Simulation summary

Q: What does r2SCAN meta-GGA give for a (21-30) slab of La3Mg3Ni2Zn (space group P-62m, No. 189) (spin-paired calculation)?
A: The surface energy is 0.94 J/m2.